| Formula | Symmetry | Functional | Elastic stiffness constant C13 [GPa] | Elastic stiffness constant C33 [GPa] | Elastic stiffness constant C44 [GPa] | νH | Speed of sound (longitudinal, polycrystalline) [km s⁻¹] | Transverse elastic wave velocity in the polycrystal [km s⁻¹] |
|---|---|---|---|---|---|---|---|---|
| MgSrSe2 | R-3m | PBEsol+D3 | 36.63 | 98.61 | 38.52 | 0.253 | 4.683 | 2.692 |